DFT results

1. Ni3Si (space group Pm-3m), La on Si's site: optB86b-vdW on r²SCAN geometries (remark: not checked against measurements) solution energy of La relative to bulk La and bulk Si 2.91 eV
2. RuAl (space group Pm-3m, cubic), Be substitutional on Al, rich limits set by the pure elements or spontaneous vacancies, ignoring other compounds: r2SCAN (remark: not checked against measurements) dissolution energy of Be from bulk Be (Ru-rich) 0.10 eV, dissolution energy of Be from bulk Be (Al-rich) 1.52 eV
3. amorphous phase of SnO2, one N2 molecule, at one cell's lowest site, centred 2.24 Å from the nearest atom of the undisturbed glass, closest contact N to O 2.39 Å: r²SCAN on r²SCAN+rVV10 geometries (remark: not checked against measurements; a learned potential made the glass; for the intact gas, which may also react with the glass) incorporation energy E_inc (free-gas reference, negative means bound) 1.28 eV
4. IrSi (space group Pnma, orthorhombic), Cl bound to the Si vacancy, Cl next to 6 Ir and 2 Si, including the vacancy's formation, Cl taken from Cl2 gas, removed Si referred to the pure element: r2SCAN (remark: not checked against measurements) solution energy E_sol excluding zero-point energy 3.74 eV, ZPE-corrected solution energy 3.76 eV
5. WSi2 (space group I4/mmm), Re on Si's site, rich limits set by the pure elements or spontaneous vacancies, ignoring other compounds: r2SCAN (remark: not checked against measurements; may not be converged with the cell's size) dissolution energy of Re from bulk Re (W-rich) 3.55 eV, dissolution energy of Re from bulk Re (Si-rich) 4.02 eV
6. amorphous phase of Y2Si2O7, one Ne atom, at one cell's lowest site, centred 2.5 Å from the nearest atom of the undisturbed glass, closest contact Ne to O 2.56 Å: rev-vdW-DF2 on r²SCAN+rVV10 geometries (remark: not checked against measurements; a learned potential made the glass) incorporation energy E_inc (free-gas reference, negative means bound) 0.19 eV
7. Nb4N3 (space group I4/mmm, tetragonal), Cl bound to the Nb vacancy, the lowest of the inequivalent Nb sites, Cl next to 5 Nb and 8 N, including the vacancy's formation, Cl taken from Cl2 gas, removed Nb referred to the pure element: r²SCAN+rVV10 on rescaled r²SCAN geometries (remark: not checked against measurements) solution energy E_sol excluding zero-point energy 1.36 eV, ΔE_sol (with r2SCAN ZPE correction) 1.40 eV
8. an extra Mg atom in amorphous CaMgSi2O6, charge 0, mean over cells' lowest sites: PBEsol on r²SCAN geometries (remark: not checked against measurements; a learned potential made the glass) E_sol vs. bulk Mg -0.36 eV, insertion energy relative to an isolated Mg atom -2.08 eV